NiAl3Ge3 [P3m1]; r2SCAN meta-GGA; formation enthalpy: -0.19 eV per atom
Hg2CuTi-type CoCr₂Ga; r2SCAN meta-GGA; ρ: 7.63 g/cc; E_hull (compound itself excluded from the hull): 85 meV per atom; cohesive energy E_c: 3.64 eV per atom; total density of states (TDOS) at E_F: 0.52 per eV per atom
Fe5Be2Si [I4/mcm]; r2SCAN meta-GGA; formation enthalpy: -0.17 eV per atom
Li₂O₇Se₂ [P1̄]; G₀W₀@r²SCAN; G0W0-corrected r2SCAN minimum direct band gap: 7.35 eV; energy difference between the lowest direct and fundamental quasiparticle gaps (G₀W₀, r²SCAN starting point): 0.00 eV
Ba2SmOsO6 [Fm-3m]; r2SCAN meta-GGA; spin polarisation of the current along its most favourable direction: 0.00 %; maximum altermagnetic spin splitting: 0.00 eV; average AM spin splitting: 0.000 eV
HfAsSe [Immm]; r²SCAN+D4; formation enthalpy: -1.21 eV per atom
InNa₂Rb₂SbTe₈Ti₄ [P3m1]; a learned potential, on a structure that the potential relaxed and DFT didn't; volume of the MLFF-optimized structure without DFT optimization: 29.29 Å³ per atom; MLFF formation energy E_form of the MLFF-optimised structure without DFT re-optimisation: -0.816 eV per atom; ML-potential decomposition energy (negative if stable, structure relaxed by the potential and not by DFT): 86 meV per atom
GaO₂Sc [Cmcm]; r2SCAN meta-GGA; ρ: 4.55 g/cc; E_hull (compound itself excluded from the hull): 260 meV per atom; cohesive energy E_c: 5.73 eV per atom; total density of states (TDOS) at E_F: 0.10 per eV per atom
Ca₃IrO₅ [C2/m]; r2SCAN meta-GGA; ρ: 5.11 g/cc; E_hull (compound itself excluded from the hull): 45 meV per atom; cohesive energy E_c: 5.51 eV per atom
V5B2As [I4/mcm], (105) surface; r2SCAN meta-GGA; surface energy per unit area: 2.94 J m⁻²
Al₂FeRu₃ [P4/mmm]; r2SCAN meta-GGA; modulus of rigidity: 126 GPa; Young's modulus of elasticity: 318 GPa
titanium dioxide-OI [Pbca]; HSE06 hybrid DFT; calculated VBM–CBM gap: 3.62 eV [experimental value: band gap 3.1 eV (brookite)]